Computed values

compound, space group, system, functional, remark, result
Si2GeO6, C2, -, PET-OMat-S (machine-learned potential), -, volume 13.6 Å³ per atom
Pb2HfRuO6, P4/mmm, at 6 GPa, DFT-HSE06, "doubtful: the cells may be in different spin or electronic states, so their differences needn't come from the stated change", net magnetic moment 0.21 μB per atom
Mg2Zn2TeSe3, Fmm2, +1.5% biaxial strain in the (001) plane, SevenNet-0 (machine-learned potential), -, "energy relative to the unstrained cell 1.830 meV/atom; mean in-plane stress, positive in tension 0.722 GPa"
Sc2YLuO6, P3m1, -, SevenNet-l3i5 (machine-learned potential), -, formation energy -3.47 eV per atom